DFT results

| crystal | system | functional | remark | segregation energy at the most stable site, relative to a substitutional site in bulk Ir (negative = favorable segregation) [eV] |
|---|---|---|---|---|
| F at the Σ11 (113)[1-10] symmetric tilt grain boundary in fcc Ir | one solute atom per 0.86 nm² | RPBE | the same calculation in r2SCAN missed its lab check | -1.08 |